Tl2PdF4 (P4/mmm) by r2SCAN+rVV10 -> density 7.07 g/cm³, cohesive energy 3.52 eV/atom
tin oxide (SnO2) (Imm2) by an optimally tuned hybrid (PBE-based, with a spin-orbit correction) -> calculated excess of the least direct gap over the band gap, by the optimally tuned hybrid 0.00 eV
Li2YbPb intermetallic (Fm-3m) by r2SCAN meta-GGA -> calculated band gap 0.00 eV
N2S3Br2 (P21) by r2SCAN+D4 -> density 2.86 g/cm³, energy above competing phases 346 meV/atom
sodium gadolinium oxide (NaGdO2) (R-3m) by DFT (PBE) -> net magnetic moment 0.00 μB/atom
CsCl-type HfPt by DFT (PBE) -> density 16.73 g/cm³, cohesive energy 6.92 eV/atom, states at Fermi level 0.78 per eV per atom
andradite (Ca3Fe2Si3O12) by r2SCAN+U -> density 3.84 g/cm³, energy above competing phases -19 meV/atom; vs expt.: density = 3.84 g/cm³ (andradite garnet)
ThCuAl intermetallic (P-62m) by r2SCAN meta-GGA -> bulk modulus 94 GPa
BaCu2In2Se5 (P2221) by HSEsol -> formation energy -0.90 eV/atom
ruthenium tantalum silicide (Ru2TaSi) (Fm-3m) by DFT (PBE) -> largest atomic moment 0.08 μB, magnetisation 0.04 T, size of the spin polarisation at Fermi level 10 %, lead of parallel spins over the best other order 0.0 meV per magnetic atom
CrUO6 (C2/c) by r2SCAN+U -> calculated band gap 2.10 eV
Cs3MnF5 (P63/mcm) by r2SCAN+U -> calculated band gap 4.65 eV